## orthorhombic GaAl5Sb6 (C222)
PET-OMAD-S (machine-learned potential) results
elastic Debye temperature: 274.1 K

## HfZrRh2As2 (P-4m2)
BEEF-vdW results
elastic Debye temperature: 302.8 K

## orthorhombic Ca2RhAgGa (Imm2)
PBEsol results
elastic Debye temperature: 269.0 K

## rhombohedral B12SiC (R3m)
PET-OMat-S (machine-learned potential) results
elastic Debye temperature: 1202 K